Calculations on K2Cd2SSe2 (C2/m) with optB88-vdW yield an enthalpy of formation of -1.04 eV/atom.

With PET-OMat-S (machine-learned potential), we obtain for Cu2CdGeSe2Te2 (Fmm2) an enthalpy of formation of -0.25 eV/atom.

With HSE06, we obtain for BaRh2O6 (P-31m) an enthalpy of formation of -1.06 eV/atom.

Calculations on Ca2LaBiO6 (C2/m) with r2SCAN yield an enthalpy of formation of -2.55 eV/atom.

Calculations on Cs4K3RbTe4 (P-43m) with PBEsol yield an enthalpy of formation of -0.99 eV/atom.

With PET-OMAD-S (machine-learned potential), we obtain for RbLi2AsBr6 (R-3) an enthalpy of formation of -1.27 eV/atom.

Calculations on V6CO2 (P-31m) with r2SCAN yield an enthalpy of formation of -1.14 eV/atom.

Calculations on Mg2ZnO3 (Immm) with LDA (remark: doubtful: it includes the strain energy of another functional's geometry) yield an enthalpy of formation of -2.79 eV/atom.

With vdW-DF-cx, we obtain for Pt2ZnCu5 (I4/mmm) (remark: doubtful: it includes the strain energy of another functional's geometry) an enthalpy of formation of -0.22 eV/atom.

Calculations on YPdZnGa2 (I-4m2) with PBEsol yield an enthalpy of formation of -0.65 eV/atom.

With r2SCAN, we obtain for Sc6BiSb3Te2 (C2) an enthalpy of formation of -1.18 eV/atom.

With PET-OMAD-S (machine-learned potential), we obtain for NbRu2 (P-6m2) an enthalpy of formation of 0.06 eV/atom.

With LAK, we obtain for CdHg2Zn2Se5 (I-4m2) (remark: doubtful: it includes the strain energy of another functional's geometry) an enthalpy of formation of -0.53 eV/atom.

Calculations on full-Heusler TiFe2Ge (Fm-3m) with BEEF-vdW yield an enthalpy of formation of -0.46 eV/atom.

With PBEsol, we obtain for SnHg2Cd2S5 (Imm2) an enthalpy of formation of -0.35 eV/atom.

With PBEsol, we obtain for PdV (Pm-3m) an enthalpy of formation of 0.05 eV/atom.